{"compound": "Ba3 O9 Sn2 Zr1", "space_group": "P4/mmm", "system": "N on the O site (site 1 of 4), site fraction 1/18", "method": "PBEsol", "substitution energy [eV]": 5.04}
{"compound": "anti-CdI2-type Ag2O", "system": "Hg on the Ag site, site fraction 1/18", "method": "r2SCAN", "substitution energy [eV]": -0.44}